{"formula": "In₂Ga₂PAs₃", "sg": "P3m1", "case": "neutral antisite gallium on the phosphorus sublattice (GaP), cell size N_atoms = 32", "xc": "r2SCAN meta-GGA", "mean outward shift of the defect site's first shell of neighbours [Å]": 0.034, "largest shift of a host atom [Å]": 0.058}
{"formula": "In₃Al₃P₂As₄", "sg": "C222", "case": "neutral vacant aluminum site (VAl) (next to 4 As), cell size N_atoms = 24", "xc": "r2SCAN meta-GGA", "mean outward shift of the defect site's first shell of neighbours [Å]": -0.178, "largest shift of a host atom [Å]": 0.199}